Computed values

With r2SCAN meta-GGA, we obtain for a neutral H interstitial in BaLaFeBiO₆ (Cm, #8) (30-atom cell, from the pure elements) a defect formation energy of 0.11 eV. Calculations on a neutral N interstitial in MnPt₅P (P4/mmm, #123) (28-atom cell, from the pure elements) with vdW-DF2 (remark: doubtful: it includes the strain energy of another functional's geometry) yield a defect formation energy of 3.84 eV. Calculations on a neutral Sn vacancy (next to 2 S and 4 Se) in Sn2SSe3 (Pmn21) (24-atom cell, from the pure elements) with vdW-DF (remark: doubtful: it includes the strain energy of another functional's geometry) yield a defect formation energy of 2.39 eV. With rVV10, we obtain for a neutral Sb-on-Te antisite (site 5 of 9) in InSb₅Te₉ (P1, #1) (30-atom cell, from the pure elements) a defect formation energy of 0.74 eV. With DFT-LDA, we obtain for neutral interstitial In in Ag₅ZnIn (P4/mmm, #123) (28-atom cell, from the pure elements) (remark: doubtful: it includes the strain energy of another functional's geometry) a defect formation energy of -1.87 eV. Calculations on a neutral Y vacancy defect in YRh₂Sn (P6₃/mmc, #194) (32-atom cell, from the pure elements) with r²SCAN+SOC (remark: doubtful: it includes the strain energy of another functional's geometry) yield a defect formation energy of 4.60 eV. Calculations on a neutral Zn vacancy defect in Ba₃Mg₄Zn₄ (I4̄2m, #121) (33-atom cell, from the pure elements) with r2SCAN meta-GGA yield a defect formation energy of 0.40 eV. Calculations on a neutral Zn vacancy defect (14-fold site) in Pd₄Zn₂GaSn (P4/mmm, #123) (32-atom cell, from the pure elements) with r2SCAN meta-GGA yield a defect formation energy of 0.57 eV. Calculations on a neutral Au vacancy defect in RbK₃Au₂Sb₂ (Pm, #6) (32-atom cell, from the pure elements) with DFT-LDA (remark: doubtful: it includes the strain energy of another functional's geometry) yield a defect formation energy of 1.21 eV. With r2SCAN meta-GGA, we obtain for a neutral S vacancy defect (site 4 of 5) in MgZn₅S₅Se (Cm, #8) (36-atom cell, from the pure elements) a defect formation energy of 4.22 eV. With r2SCAN meta-GGA, we obtain for a neutral Ag-on-Sn antisite (6-fold site) in AgTlSn₂Cl₆ (P1, #1) (30-atom cell, from the pure elements) (remark: doubtful: it includes the strain energy of another functional's geometry) a defect formation energy of 1.72 eV. Calculations on a neutral P-on-S antisite in Y₈As₃PS₃ (R3̄m, #166) (30-atom cell, from the pure elements) with HSE06 hybrid DFT (remark: doubtful: it includes the strain energy of another functional's geometry) yield a defect formation energy of 0.66 eV. Calculations on a neutral Al-on-In antisite (site 1 of 2) in In₂GaAl₃P₆ (C2, #5) (36-atom cell, from the pure elements) with SOGGA (remark: doubtful: it includes the strain energy of another functional's geometry) yield a defect formation energy of -0.59 eV. With DFT (PBEsol), we obtain for a neutral Al vacancy defect (site 2 of 2) in Sc₅Al₃ (P4/mmm, #123) (32-atom cell, Sc-rich) a defect formation energy of 1.40 eV. With r2SCAN meta-GGA, we obtain for a neutral In vacancy in Mg2InN (R-3m) (28-atom cell, from the pure elements) a defect formation energy of 0.55 eV. Calculations on a neutral Pd vacancy defect (site 2 of 5) in MgPd₁₄In (P4/mmm, #123) (32-atom cell, from the pure elements) with MACE-MPA-0 (machine-learned potential) yield a defect formation energy of 1.25 eV. With optB88-vdW, we obtain for a neutral Br vacancy defect in H₄MnO₂Br₂ (C2/m, #12) (36-atom cell, from the pure elements) (remark: not the ground state; doubtful: it includes the strain energy of another functional's geometry) a defect formation energy of 3.92 eV. With SCAN+rVV10, we obtain for a neutral H interstitial in Pt₃Te₈ (R3̄, #148) (33-atom cell, Te-rich) (remark: doubtful: it includes the strain energy of another functional's geometry) a defect formation energy of 0.46 eV. Calculations on a neutral Cu-on-Rh antisite in RhPdCuAl (F-43m) (32-atom cell, from the pure elements) with N12 yield a defect formation energy of 0.79 eV. Calculations on a neutral Sn vacancy in BaSrZn2Sn2 (P-3m1) (24-atom cell, from the pure elements) with DFT (PBEsol) yield a defect formation energy of 2.27 eV. With optB88-vdW, we obtain for a neutral In vacancy (site 3 of 3) in In5GaP4Sb2 (C222) (24-atom cell, from the pure elements) (remark: doubtful: it includes the strain energy of another functional's geometry) a defect formation energy of 2.69 eV. Calculations on a neutral Ca-on-Sn antisite in CaSnN2 (R-3m) (28-atom cell, from the pure elements) with PBEsol+D3(BJ) (remark: doubtful: it includes the strain energy of another functional's geometry) yield a defect formation energy of 0.65 eV. Calculations on a neutral Fe vacancy defect (next to 2 Fe, 2 Mn and 8 Ni) in Mn₂Fe₄PdNi₅ (P2/m, #10) (24-atom cell, from the pure elements) with optPBE-vdW (remark: doubtful: it includes the strain energy of another functional's geometry) yield a defect formation energy of 1.25 eV. Calculations on a neutral Ti vacancy defect in Ti₃Cu₂O (P4₁32, #213) (24-atom cell, from the pure elements) with MACE-MPA-0 (machine-learned potential) yield a defect formation energy of 1.62 eV. With SevenNet-0 (machine-learned potential), we obtain for a neutral Li interstitial in CsLiZrF6 (P312) (27-atom cell, from the pure elements) a defect formation energy of -1.22 eV. Calculations on a neutral Si vacancy defect (site 2 of 7) in Sn₄GeSi₇ (Cm, #8) (36-atom cell, from the pure elements) with vdW-DF-cx (remark: doubtful: it includes the strain energy of another functional's geometry) yield a defect formation energy of 0.98 eV. With r²SCAN+rVV10, we obtain for a neutral Se vacancy (site 3 of 3) in W2SSe3 (Imm2) (24-atom cell, from the pure elements) a defect formation energy of 3.12 eV. Calculations on a neutral In vacancy defect (site 2 of 2) in InGaAs₂ (R3, #146) (32-atom cell, from the pure elements) with DFT-LDA (remark: doubtful: it includes the strain energy of another functional's geometry) yield a defect formation energy of 2.16 eV. Calculations on a neutral O vacancy defect (site 1 of 2) in LiFeTi₂O₆ (R3, #146) (40-atom cell, from the pure elements) with r²SCAN+rVV10 (remark: not the ground state; doubtful: it includes the strain energy of another functional's geometry) yield a defect formation energy of 4.72 eV. With TM, we obtain for neutral interstitial Ag in Au₃Ag₂ (P4/m, #83) (30-atom cell, Au-rich) (remark: doubtful: it includes the strain energy of another functional's geometry) a defect formation energy of 3.52 eV. With HSE06 hybrid DFT, we obtain for a neutral Sb-on-In antisite (site 5 of 6) in In₆GaSb₇ (P1, #1) (28-atom cell, from the pure elements) (remark: doubtful: it includes the strain energy of another functional's geometry) a defect formation energy of 1.96 eV. With DFT (PBEsol), we obtain for a neutral Mo-on-Ta antisite (next to 3 Co, 4 Mo and 1 Ru) in Ta₄Mo₂RuCo (R3̄m, #166) (32-atom cell, from the pure elements) a defect formation energy of 0.72 eV.